1. Pd3Pt2Bi2 (C2/m): DFT-HSE06 calculated Eg 0.00 eV
2. TiV2Al3 (Cmmm): DFT-r2SCAN shear modulus 68.4 GPa, Young's modulus E 172 GPa, ν 0.25, density 4.20 g/cm^3, K 116 GPa, universal anisotropic index 3.5
3. Ag4Ga2Al (P-1): DFT-r2SCAN hyperbolic bandwidth 0.00 eV, average interband contribution to Im(ε) in the 800–2500 nm range 53
4. Ba2Sr8Zn (C2/m): DFT-r2SCAN number of 5p electrons per barium atom in filled states 6.0, occupied Ba 5p band centre relative to EF -14.67 eV, number of 3d electrons per zinc atom in filled states 10, occupied Zn 3d band centre relative to EF -7.26 eV
5. BaAu7Ge2 (Cmmm): DFT-r2SCAN heat of formation -0.24 eV per atom
6. ScVC2 (P63/mmc): DFT-r2SCAN imaginary dielectric function ε2 (interband only) at 0.5 eV 38, imaginary dielectric function ε2 (interband only) at 0.75 eV 33, imaginary dielectric function ε2 (interband only) at 1 eV 22, imaginary dielectric function ε2 (interband only) at 1.25 eV 16, imaginary dielectric function ε2 (interband only) at 1.5 eV 12, imaginary dielectric function ε2 (interband only) at 2 eV 9.8
7. Ba3FeO5 (Pnma): r2SCAN+U shear modulus 29.2 GPa, Young's modulus E 76.3 GPa, ν 0.31, density 5.76 g/cm^3, K 65.2 GPa, universal anisotropic index 0.18
8. Ta8WMo2 (C2/m): DFT-r2SCAN heat of formation -0.10 eV per atom
9. BaMgBe2Cl8 (R-3): DFT-r2SCAN energy above hull (E_hull) 27 meV/atom, cohesive energy Ec 3.89 eV per atom, density 2.90 g/cm^3
10. SrRuZn2Ga (P4/mmm): DFT-r2SCAN heat of formation -0.30 eV per atom
11. Yb2W2C3 (C2/m): DFT-r2SCAN DOS at EF with SOC 1.62 per eV per atom
12. TiCu2Zn2 (Immm): DFT-r2SCAN Ti-3d N(EF) per eV per Ti atom 1.25, Cu-3d N(EF) per eV per Cu atom 0.11, Zn-3d N(EF) per eV per Zn atom 0.012